Calculated properties

Zn10Ge4Si5P16Te4 (No. 82) was studied in r²SCANh, where its formation energy equals -0.3 eV atom⁻¹. Si2CS2 (No. 119) was studied in HSE06+D3, where its formation energy equals -0.5 eV atom⁻¹.